{"compound": "chlorinated monoclinic HfO₂(-111) surface holding 6.9 bridging and 2.3 terminal Cl per nm²", "system": "F atom (bonded to 2 Hf of the surface) of reacted HF (split into F (on Hf) and H (on Cl)), adsorbate coverage of 0.76 per nm²", "method": "PBEsol ΔSCF on r2SCAN+rVV10 geometries", "remark": "not checked against measurements; other products may be lower", "F 1s XPS chemical shift referenced to the F atom bonded to H in the free HF molecule [eV]": -3.19}
{"compound": "non-polar orthorhombic (Pbcn) HfO2 with Sr on 6.25% of the cation sites and compensating vacancies on 3.12% of the O sites, with the dopants filling adjacent cation planes in turn, normal to the polar phase's c axis", "system": "unstrained Hf₃₀Sr₂O₆₂ supercell", "method": "DFT-r2SCAN", "remark": "not checked against measurements", "smallest pseudocubic lattice constant [angstrom]": 4.935, "intermediate pseudocubic lattice parameter [angstrom]": 5.247, "longest pseudocubic lattice parameter [angstrom]": 5.714}
{"compound": "MoCl4 adsorbed on Mo(321) precovered with 10.8 O per nm²", "system": "1.11 nm² cell", "method": "optB88-vdW//rev-vdW-DF2", "remark": "the same calculation in rev-vdW-DF2 missed its lab check on clean surfaces; the layer rearranges into a higher form than its reference, and a lower one may exist; it may split as it lands", "energy of adsorption (negative = exothermic) [eV]": -3.62}
{"compound": "otherwise H-saturated Si(110) surface", "system": "band of the O-H stretch of OH bonded to Si (one mode per cell) at the reacting site after the step H2O(g) → OH* + H* (at two bonded surface atoms (bare Si and bare Si)), 1.3 nm² per periodic cell", "method": "DFT-PBEsol", "remark": "the product may have lower forms", "harmonic vibrational frequency [cm^-1]": 3589}
{"compound": "(101) face of alpha-cristobalite SiO₂ carrying 4.9 hydroxyls per square nanometre as single silanols", "system": "V atom (in Cl3V; bonded to 3 Cl, and to 2 O of the surface) of the adsorbed product of the step O-H* + VCl4 → O-VCl3* + HCl, adsorbate coverage of 0.61 per nm²", "method": "PBEsol ΔSCF on r2SCAN+rVV10 geometries", "remark": "its lab check passed, but had no case like this; its calibration, in a metal, may not carry over; the product may have lower forms; less sure, as electrons probably drifted into a level that the hole pulls down; about the mean of a spin-split line; less sure for a transition metal in a compound", "V 2p3/2 binding energy (referenced to the vacuum level of the adsorbate-free surface, calibrated to one measured line) [eV]": 522.09}
{"compound": "reaction WOCl4(g) + 2/3 CH3CH2OH(g) → W(s) + 1/3 CO2(g) + CO(g) + 4 HCl(g)", "method": "r2SCAN+rVV10//rev-vdW-DF2", "remark": "this method missed its lab check, putting depositions too far uphill", "ΔE_rxn (electronic) [eV]": 3.83, "ΔG_rxn (200 °C, each gas at 1 bar) [eV]": 1.00, "ΔG_rxn (300 °C, each gas at 1 bar) [eV]": 0.50, "ΔG_rxn (400 °C, each gas at 1 bar) [eV]": 0.00}
{"compound": "cubic Y2O3", "space_group": "Ia-3", "system": "Ca on Y's site next to F on O's site, charge +1, spin 1/2, on the Y site with 6 O at a mean 2.28 Å, about C1 symmetry, nucleus: O with 4 Y at 2.24 to 2.34 Å, 2.84 Å from the atom with the most spin", "method": "PBEsol on HSE06 geometries", "remark": "the sign means little, as η is near 1", "¹⁷O quadrupolar coupling constant C_Q [MHz]": -1.43}
{"compound": "Cl diffusion along the (10-11)[1-210] symmetric tilt grain boundary in hcp Ru", "method": "DFT-r2SCAN", "remark": "this method missed its lab check", "ΔE_sub of Cl relative to the most stable Cl state there [eV]": 0.00, "relative energy of the substitutional Cl–vacancy pair on Ru sites, referenced to the most stable Cl state there [eV]": 0.63, "energy difference between the Cl interstitial or interstitialcy and the most stable state of Cl there [eV]": 1.67}
{"compound": "gas-phase dissociation TeMe(OSiMe3)⁺ → Te(OSiMe3) + CH3⁺", "method": "ωB97M-V//ωB97X-D3(BJ)", "remark": "not checked against measurements", "energy change on dissociation at 0 K [eV]": 4.46}
{"compound": "amorphous In2O3", "system": "O atom (bonded to 3 In at 2.03 to 2.12 Å), defect-free, quenched sample 6", "method": "DFT-r2SCAN", "remark": "such values missed their lab check; a learned potential made the glass", "C_Q(¹⁷O) [MHz]": 5.60, "quadrupolar asymmetry": 0.18}
{"compound": "cubic aluminum", "space_group": "Fm-3m, No. 225", "system": "interstitial-interstitial H–O complex, 108-site supercell, H–O distance 2.22 Å, 2 shared host neighbors, H coordinated by 4 Al and O by 4 Al", "method": "RPBE on rescaled r2SCAN geometries", "remark": "not checked against measurements", "binding energy (positive for attraction) [eV]": 0.123}
{"compound": "wurtzite ZnO", "space_group": "P63mc", "system": "Ag on Zn's site next to Mg on Zn's site, charge 0, spin 1/2, about C1 symmetry, nucleus: Mg with 4 O at 1.92 to 1.96 Å, part of the defect, 3.37 Å from the atom with the most spin", "method": "DFT-HSE06", "remark": "the isotropic part lacks core polarization", "isotropic part of the ²⁵Mg hyperfine tensor [MHz]": 0.65, "²⁵Mg axial hyperfine parameter b (A∥ = a + 2b) [MHz]": -0.12}
{"compound": "Al(CH₃)₂Cl/D0_23-ZrAl₃(110) (Al-terminated)", "method": "r2SCAN+rVV10//rev-vdW-DF2", "remark": "the same calculation in rev-vdW-DF2 missed its lab check on binding energies; some starts fell apart, so it may be short-lived", "harmonic Gibbs free energy of adsorption at 10 Pa and 200 °C [eV]": -0.25, "harmonic Gibbs free energy of adsorption at 10 Pa and 300 °C [eV]": 0.03, "harmonic Gibbs free energy of adsorption at 10 Pa and 400 °C [eV]": 0.30}
{"compound": "reaction Ti(N(CH3)2)3(Cp)* → Ti(N(CH3)2)2(Cp)* + N(CH3)2* on Si-terminated C54-TiSi2(111) precovered with 2.8 (Cp) per nm²", "system": "slab cell with a surface area of 1.82 nm²", "method": "harmonic transition-state theory on optB88-vdW//rev-vdW-DF2", "remark": "the same calculation in rev-vdW-DF2 missed its lab check on clean surfaces' barriers; may be too fast, as any rise to the separated fragments isn't counted", "log₁₀ of the forward rate constant k_f (s⁻¹) at 200 °C": -2.8, "log₁₀ of the forward rate constant k_f (s⁻¹) at 300 °C": -0.4, "log₁₀ of the forward rate constant k_f (s⁻¹) at 400 °C": 1.4, "common logarithm of the reaction probability per surface collision from the gas phase at 300 °C, layer blocking not included": -10.5}
{"compound": "cubic hafnium carbide", "space_group": "Fm-3m, No. 225", "system": "In diffusing by the vacancy mechanism, substitutional on the Hf site, paired with V_Hf", "method": "optB86b-vdW on r2SCAN geometries", "remark": "the same calculation in r2SCAN missed its lab check; a lower resting form isn't counted; a lower path may be missing", "E_a for diffusion at constant c_v [eV]": 3.28}
{"compound": "Si(001) with a SiO₂ interlayer under HfO₂ (model 2)", "system": "Si atom (bonded to 1 F at 1.60 Å, 1 O at 1.63 Å and 2 Si at 2.33 Å; bonded to the added F; 0.6 Å into the Si from the Si/SiO2 interface at the channel's upper face) at a Si dangling bond (backed by two Si and one O) with added F (charge 0; 0.1 Å into the amorphous SiO2 from the Si/SiO2 interface at the channel's upper face) in a stack", "method": "DFT-HSE06", "remark": "one small model of the interface", "Si IAO charge (ground state) [e]": 1.14}